Calculated properties

PBEsol+D3 predicts that InSnO₃ [P3̄1m, No. 162] (biaxial ε_∥ = -0.8%, (0001) plane) has a cell volume per atom of 17.1 Å3/atom.

r2SCAN+rVV10 gives C₆H₁₄Fe₂N₄O₄Te₂ [P1̄, No. 2] an enthalpy of formation of -0.18 eV/atom.

GGA-PBEsol predicts that Ta₂NbAl₅ [I4/mmm, No. 139] has a computed band-gap energy of 0.00 eV.

EAM (force field) gives Co₄AgPd [P4/mmm, No. 123] a lowest zone-center optical phonon frequency (negative if imaginary) of 79.35 cm^-1.